Computed values

At the r²SCAN level, interstitially incorporated Ir in amorphous GeSe₂ (averaged over cells with only the lowest-energy site of each counted) (remark: not checked against measurements; a learned potential made the glass; the guest binds to a flaw of the glass in some cells; inside a band) shows a (+2/+1) level relative to the valence band maximum of -0.48 eV.
According to DD-RSH-CAM, a Pt interstitial (Ptᵢ) in CdTe (cadmium telluride) (remark: a lower state may be missing; spin-orbit coupling matters here, and is left out; less sure for a partly filled d or f shell; this method missed its lab check) has a (+1/0) level relative to the valence band maximum of 0.53 eV and a (+1/0) level's depth below the conduction band minimum of 1.43 eV.
According to HSE06, a N dopant on an O site (NO) in ordered Hf₀.₅Zr₀.₅O₂ [Pc, No. 7] (O site, 2 Hf + 2 Zr neighbours at a mean 2.19 Å, net moment 0 μB at charge +7 and 1 μB at charge +6, metastable form at charge +6) (remark: it has rearranged away from the named sites; one charge is never the lowest (negative U); an unsure charge correction; a lower structure may be missing) has a (+7/+6) level relative to the valence band maximum of 3.77 eV and a (+7/+6) level's depth below the conduction band minimum of 1.85 eV.
At the HSE06 level, Al on Si's site next to B on Si's site in diamond cubic Si [Fd-3m] (net spin 1 μB at charge -1 and 0 μB at charge -2) (remark: the pair isn't bound at some charges) shows a (-1/-2) level relative to the valence band maximum of 0.45 eV and a (-1/-2) level's depth below the conduction band minimum of 0.69 eV.
At the DD-r²SCAN level, technetium substituting for zinc in wurtzite zinc(II) oxide (N↑ − N↓ equivalent to 2 μB at q = +3 and 1 μB at q = +2) (remark: the spin is unsure) shows a (+3/+2) level relative to the valence band maximum of 1.74 eV and a (+3/+2) level's depth below the conduction band minimum of 1.61 eV.
According to r²SCAN, the S–vacancy complex (SAs–VAs) in GaAs (gallium arsenide) (total spin moment of 0 μB in the +2 charge state and 1 μB in the +1 charge state) (remark: one charge is never the lowest (negative U); the pair isn't bound at some charges; this method missed its lab check) has a (+2/+1) level relative to the valence band maximum of 0.30 eV and a (+2/+1) level's depth below the conduction band minimum of 0.66 eV.
At the r²SCAN with HSE06 band edges level, a Mo interstitial (Moᵢ) in ordered In₀.₅Al₀.₅P [P4̄m2, No. 115] (remark: a lower state may be missing; less sure for a partly filled d or f shell; a charge may not be stable; an unsure finite-size correction) shows a (+3/+2) level relative to the valence band maximum of 0.12 eV and a (+3/+2) level's depth below the conduction band minimum of 2.15 eV.
At the HSE06 level, a single S-for-Mo substitution in a freestanding 2H-MoS₂ monolayer strained in plane to ε_xx = ε_yy = +4% (remark: a charge is only barely stable; such values missed their lab check) shows a (0/-1) level relative to the valence band maximum of 1.19 eV, a (0/-1) level's depth below the conduction band minimum of 0.10 eV and a charge-state transition energy E(0/-1) on the absolute vacuum scale of -4.97 eV.
According to HSE06, a C dopant on an O site (CO) in monoclinic zirconia [P2₁/c, No. 14] (at the O site with 4 Zr neighbors (average distance 2.21 Å), spin moment 0 μB in the 0 charge state and 1 μB in the -1 charge state, with the 0 charge state in a metastable structure) (remark: one charge is never the lowest (negative U)) has a (0/-1) level relative to the valence band maximum of 2.50 eV and a (0/-1) level's depth below the conduction band minimum of 2.79 eV.
According to HSE06, Bi on Al's site in α-AlF3 [R-3c] (remark: spin-orbit coupling matters here, and is left out; the carriers may be the host's own; a charge may not be stable; the host's gap may be too narrow) has a (+2/+1) level relative to the valence band maximum of 1.71 eV and a (+2/+1) level's depth below the conduction band minimum of 8.84 eV.
At the r²SCAN with HSE06 band edges level, a Fe dopant on an Al site (FeAl) in YAG (YAG) [Ia3̄d, No. 230] (24d Wyckoff site with 4 oxygen neighbors, average site–O distance 1.77 Å) (remark: less sure for a partly filled d or f shell; the carriers may be the host's own; a charge may not be stable; the host's gap may be too narrow; this method missed its lab check) shows a (+3/+2) level relative to the valence band maximum of 0.33 eV and a (+3/+2) level's depth below the conduction band minimum of 5.93 eV.
At the HSE06 on r²SCAN geometries level, an extra La atom in amorphous Al3O3N (mean over cells' lowest sites) (remark: not checked against measurements; a learned potential made the glass) shows a (+3/+1) level relative to the valence band maximum of 3.24 eV.
According to HSE06, Pt atom adsorbed on the surface of a freestanding 1T-HfSe₂ monolayer (remark: depends on the cell's size; such values missed their lab check) has a (+2/+1) level relative to the valence band maximum of -0.30 eV, a (+2/+1) level's depth below the conduction band minimum of 1.67 eV, a charge-state transition energy E(+2/+1) on the absolute vacuum scale of -6.44 eV, a (+1/0) level relative to the valence band maximum of -0.02 eV, a (+1/0) level's depth below the conduction band minimum of 1.38 eV and a charge-state transition energy E(+1/0) on the absolute vacuum scale of -6.15 eV.
According to DD-RSH-CAM, Co on Ba's site in rhombohedral BaTiO3 [R3m] (remark: less sure for a partly filled d or f shell; this method missed its lab check) has a (0/-1) level relative to the valence band maximum of 4.51 eV and a (0/-1) level's depth below the conduction band minimum of 0.68 eV.
At the DD-RSH-CAM level, Re on Zn's site in Zn4SeS3 [P-43m] (an ordered alloy) (remark: spin-orbit coupling matters here, and is left out; less sure for a partly filled d or f shell) shows a (0/-1) level relative to the valence band maximum of 3.53 eV and a (0/-1) level's depth below the conduction band minimum of 0.17 eV.
According to r²SCAN, the Mg–Mg complex (MgSi–MgSi) in 4H-silicon carbide (kk configuration on Si sites, total magnetic moment 2 μ_B for q = -2 and 1 μ_B for q = -3) (remark: the spin is unsure; the pair isn't bound at some charges; this method missed its lab check) has a (-2/-3) level relative to the valence band maximum of 1.21 eV and a (-2/-3) level's depth below the conduction band minimum of 1.40 eV.
According to r²SCAN with HSE06 band edges, a P dopant on an O site (PO) in β-gallium oxide (4i Wyckoff site, 3 Ga neighbours, mean distance 1.87 Å) (remark: an unsure finite-size correction; the host's gap may be too narrow; the carriers probably lie mostly on the host's atoms; this method missed its lab check) has a (+7/+5) level relative to the valence band maximum of 0.83 eV and a (+7/+5) level's depth below the conduction band minimum of 3.37 eV.
According to DD-RSH-CAM + a hydrogenic model with r²SCAN's band mass, a Se dopant on a Sb site (SeSb) in ordered AlSb₀.₅As₀.₅ [P4̄m2, No. 115] (ordered alloy) (remark: spin-orbit coupling matters here, and is left out; this method missed its lab check) has a (+1/0) level relative to the valence band maximum of 1.40 eV and a (+1/0) level's depth below the conduction band minimum of 0.02 eV.
At the r²SCAN level, the Zr–vacancy complex (ZrSi–VO) in alpha-quartz silica [P3₂21, No. 154] (total spin moment of 0 μB in the +2 charge state and 1 μB in the +1 charge state, with a metastable structure in the +1 charge state) (remark: it has rearranged away from the named sites; one charge is never the lowest (negative U); an unsure charge correction; this method missed its lab check) shows a (+2/+1) level relative to the valence band maximum of 3.68 eV and a (+2/+1) level's depth below the conduction band minimum of 2.92 eV.
According to DD-r²SCAN, Zn on Al's site next to a vacancy of Al in wurtzite AlN [P63mc] (in its lowest form at each charge) (remark: the spin is unsure; its two charges lie on unlike sites or axes; not checked against measurements) has a (0/-1) level relative to the valence band maximum of 2.12 eV, a dε(0/-1)/dP, referenced to the VBM of -8 meV/GPa and a d[E_C − ε(0/-1)]/dP of 52 meV/GPa.
At the r²SCAN level, a C interstitial (Cᵢ) in alpha-alumina (energetically preferred configuration in each charge state) (remark: a doubtful state; not checked against measurements) shows a (-1/-2) level relative to the valence band maximum of 4.71 eV, a dε(-1/-2)/dP, referenced to the VBM of 14 meV/GPa and a d[E_C − ε(-1/-2)]/dP of 35 meV/GPa.
At the HSE06 level, a C dopant on an O site (CO) in zircon (ZrSiO₄) (remark: the host's gap may be too narrow) shows a (+1/0) level relative to the valence band maximum of 2.95 eV, a (+1/0) level's depth below the conduction band minimum of 3.51 eV, a (0/-1) level relative to the valence band maximum of 3.43 eV, a (0/-1) level's depth below the conduction band minimum of 3.02 eV, a (-1/-2) level relative to the valence band maximum of 4.35 eV and a (-1/-2) level's depth below the conduction band minimum of 2.10 eV.
At the dielectric-dependent range-separated hybrid r²SCAN level, palladium interstitial embedded in the layer of an unsupported 2H-MoSe₂ monolayer (remark: the defect holds the carrier little better than the perfect sheet does; the same atoms are lower as another defect; such values missed their lab check) shows a (-1/-2) level relative to the valence band maximum of 2.63 eV, a (-1/-2) level's depth below the conduction band minimum of -0.19 eV and a charge-state transition energy E(-1/-2) on the absolute vacuum scale of -3.36 eV.
At the HISS level, a zinc-for-boron substitution in zinc blende boron nitride (total spin moment of 1 μB in the 0 charge state and 0 μB in the -1 charge state) (remark: this method missed its lab check) shows a (0/-1) level relative to the valence band maximum of 1.06 eV and a (0/-1) level's depth below the conduction band minimum of 5.59 eV.
According to r²SCAN with HSE06 band edges, interstitial Au in rutile MgF2 [P42/mnm] (remark: a lower state may be missing; spin-orbit coupling matters here, and is left out; less sure for a partly filled d or f shell; the host's gap may be too narrow) has a (+1/-1) level relative to the valence band maximum of 5.77 eV and a (+1/-1) level's depth below the conduction band minimum of 3.70 eV.
According to r²SCAN, Sb interstitial in amorphous SiBCN with an H content of 8% (averaged over cells with only the lowest-energy site of each counted) (remark: not checked against measurements; the glass is a bond-switching model; the guest binds to a flaw of the glass in some cells; charge or spin leaves the guest in some cells) has a (+3/+1) level relative to the valence band maximum of 0.45 eV.
At the DD-r²SCAN level, a P dopant on an O site (PO) in cassiterite (tin dioxide) (total spin moment of 0 μB in the +7 charge state and 1 μB in the +6 charge state, with a metastable structure in the +6 charge state) (remark: it has rearranged away from the named sites; one charge is never the lowest (negative U); an unsure charge correction) shows a (+7/+6) level relative to the valence band maximum of 1.97 eV and a (+7/+6) level's depth below the conduction band minimum of 2.02 eV.
According to HISS, an Al dopant on a Hf site (AlHf) in o-hafnium oxide [Pca2₁, No. 29] (total spin moment of 1 μB in the 0 charge state and 0 μB in the -1 charge state) (remark: the same atoms are lower as another defect; this method missed its lab check) has a (0/-1) level relative to the valence band maximum of 1.60 eV and a (0/-1) level's depth below the conduction band minimum of 5.37 eV.
At the r²SCAN with HSE06 band edges level, Re on Cd's site in zinc-blende CdS [F-43m] (remark: spin-orbit coupling matters here, and is left out; less sure for a partly filled d or f shell) shows a (+2/+1) level relative to the valence band maximum of 1.04 eV and a (+2/+1) level's depth below the conduction band minimum of 1.06 eV.
According to HSE06 + a hydrogenic model with r²SCAN's band mass, a Mg dopant on an Al site (MgAl) in ordered Ga₀.₇₅Al₀.₂₅P [P4̄3m, No. 215] (ordered alloy) (remark: not checked against measurements) has a (0/-1) level relative to the valence band maximum of 0.08 eV and a (0/-1) level's depth below the conduction band minimum of 2.21 eV.
According to G0W0 from r²SCAN + r²SCAN relaxation energies, a Pt dopant on a Ge site (PtGe) in rutile germanium dioxide (remark: spin-orbit coupling matters here, and is left out; less sure for a partly filled d or f shell; the host's gap may be too narrow; not converged with the cell's size; not checked against measurements) has a (+1/0) level relative to the valence band maximum of 0.74 eV.
According to G0W0 from r²SCAN + r²SCAN+rVV10 relaxation energies, As on Zn's site in MgZnSe2 [P-4m2] (an ordered alloy) (remark: the host's gap may be too narrow; not converged with the cell's size; not checked against measurements) has a (+1/0) level relative to the valence band maximum of 2.25 eV and a (0/-1) level relative to the valence band maximum of 2.74 eV.